First-principles data

crystal, space group, method, remark, E_form [eV/atom], lab value
InCoF₄, P4̄3m, DFT (PBE), -, -1.8, -
α-cadmium sulfate, -, SevenNet-0 (machine-learned potential), -, -1.4, formation enthalpy = -933.5 kJ/mol (298 K)
zinc-blende gallium nitride, F4̄3m, r2SCAN+D3(BJ), doubtful: it includes the strain energy of another functional's geometry, -0.6, "GaN (P63mc): formation enthalpy = -37.7 kcal/mol (standard heat of formation extracted from N2 equilibrium pressure curve, equilibrium N2 pressure)"
Ta3Al3C5, P63/mmc, DFT (r2SCAN), -, -0.4, -